DFT results

Within TASK on r²SCAN geometries, Si-doped GaAlAs₂ (P-4m2, 6.25% of Ga sites substituted, 6.8×10²⁰ cm⁻³) (ordered alloy, periodic dopants in charge state q = 0, undoped lattice parameters from r2SCAN, w/o SOC) (remark: not checked against measurements) is found to have a free electrons per dopant of 1.

Zn₂SnO₄ (P₄₁₂₂) doped with 3.1×10^21 cm^-3 Ce on Zn sites (12.5% substitution) (uncharged dopants in a regular array, each next to 4 oxygen atoms, r2SCAN lattice as before doping, SOC ignored) was studied in r²SCAN (remark: not checked against measurements; one dopant per cell can't show mixed charge states), where its free electrons per dopant equals 1.